Computed values

With r2SCAN+rVV10, we obtain for F-43m GaSb(100) on I-42d MgSiAs2(101) a work of separation of 1.17 J/m², a shortest distance across of 2.45 Å and an interface dipole of 0.0365 eV.